DFT results

## LiSrCoF6 (P21/c)
r²SCAN+U results
average on-site IFC (Li): 54 N/m
average on-site IFC (Sr): 119 N/m
average on-site IFC (Co): 374 N/m
average on-site IFC (F): 108 N/m

## Sr2ZnCoO2Se2 (P3m1, no. 156)
r2SCAN results
average on-site IFC (Sr): 109 N/m
average on-site IFC (Zn): 127 N/m
average on-site IFC (Co): 158 N/m
average on-site IFC (O): 152 N/m
average on-site IFC (Se): 109 N/m

## Ba2SrO3 (Fddd, no. 70)
r2SCAN results
average on-site IFC (Ba): 92 N/m
average on-site IFC (Sr): 100 N/m
average on-site IFC (O): 64 N/m

## HoPS (Pnma)
r2SCAN results
average on-site IFC (Ho): 140 N/m
average on-site IFC (P): 153 N/m
average on-site IFC (S): 132 N/m

## Zr6CoGa2 (P-62m)
r2SCAN results
average on-site IFC (Zr): 114 N/m
average on-site IFC (Co): 96 N/m
average on-site IFC (Ga): 100 N/m

## K2(HCO3)F·H2O (P21/m)
r2SCAN results
average on-site IFC (K): 43 N/m
average on-site IFC (H): 246 N/m
average on-site IFC (C): 914 N/m
average on-site IFC (O): 465 N/m
average on-site IFC (F): 59 N/m

## Ba4Sb2O (I4mm)
r²SCAN+rVV10 results
average on-site IFC (Ba): 59 N/m
average on-site IFC (Sb): 56 N/m
average on-site IFC (O): 65 N/m

## SrGeMoO5 (C2/c, no. 15)
r²SCAN+U results
average on-site IFC (Sr): 114 N/m
average on-site IFC (Ge): 559 N/m
average on-site IFC (Mo): 437 N/m
average on-site IFC (O): 221 N/m

## BiInS3 (Pnma, no. 62)
r²SCAN+rVV10 results
average on-site IFC (Bi): 106 N/m
average on-site IFC (In): 123 N/m
average on-site IFC (S): 106 N/m

## CsGaTiO4 (Cm, no. 8)
r2SCAN results
average on-site IFC (Cs): 26 N/m
average on-site IFC (Ga): 372 N/m
average on-site IFC (Ti): 594 N/m
average on-site IFC (O): 237 N/m

## Ba6PtS5 (C2/m)
r²SCAN+rVV10 results
average on-site IFC (Ba): 70 N/m
average on-site IFC (Pt): 45 N/m
average on-site IFC (S): 62 N/m

## Te2SO7 (Pmn2_1, no. 31)
r²SCAN+rVV10 results
average on-site IFC (Te): 385 N/m
average on-site IFC (S): 1158 N/m
average on-site IFC (O): 290 N/m

## TbMoO4F (P2_1/c, no. 14)
r2SCAN results
average on-site IFC (Tb): 223 N/m
average on-site IFC (Mo): 946 N/m
average on-site IFC (O): 263 N/m
average on-site IFC (F): 104 N/m

## Ba3MnSb2O9 (C2/c, no. 15)
r²SCAN+U results
average on-site IFC (Ba): 84 N/m
average on-site IFC (Mn): 144 N/m
average on-site IFC (Sb): 608 N/m
average on-site IFC (O): 176 N/m

## Ca3Ga4O9 (Cmm2)
r2SCAN results
average on-site IFC (Ca): 123 N/m
average on-site IFC (Ga): 384 N/m
average on-site IFC (O): 224 N/m

## CuMgCr4Se8 (F-43m, no. 216)
r2SCAN results
average on-site IFC (Cu): 66 N/m
average on-site IFC (Mg): 107 N/m
average on-site IFC (Cr): 149 N/m
average on-site IFC (Se): 126 N/m

## Ba2NCl (R-3m, no. 166)
r²SCAN+rVV10 results
average on-site IFC (Ba): 77 N/m
average on-site IFC (N): 54 N/m
average on-site IFC (Cl): 37 N/m

## plutonium(V) fluoride (I4/m, no. 87)
r²SCAN+rVV10 results
average on-site IFC (Pu): 621 N/m
average on-site IFC (F): 124 N/m

## Mg2P2Se6 (C2/m, no. 12)
r²SCAN+rVV10 results
average on-site IFC (Mg): 73 N/m
average on-site IFC (P): 308 N/m
average on-site IFC (Se): 126 N/m

## Na3Ca2WO6 (C2/m, no. 12)
r²SCAN+U results
average on-site IFC (Na): 60 N/m
average on-site IFC (Ca): 174 N/m
average on-site IFC (W): 507 N/m
average on-site IFC (O): 172 N/m

## CrAsSe4 (C2/m, no. 12)
r²SCAN+rVV10 results
average on-site IFC (Cr): 148 N/m
average on-site IFC (As): 109 N/m
average on-site IFC (Se): 102 N/m

## Tl2TiO3 (Pnma, no. 62)
r2SCAN results
average on-site IFC (Tl): 57 N/m
average on-site IFC (Ti): 449 N/m
average on-site IFC (O): 174 N/m

## CsCd4P3 (P4/mmm, no. 123)
r²SCAN+rVV10 results
average on-site IFC (Cs): 22 N/m
average on-site IFC (Cd): 73 N/m
average on-site IFC (P): 96 N/m

## cadmium(II) chromate (Cmcm, no. 63)
r2SCAN results
average on-site IFC (Cd): 133 N/m
average on-site IFC (Cr): 981 N/m
average on-site IFC (O): 263 N/m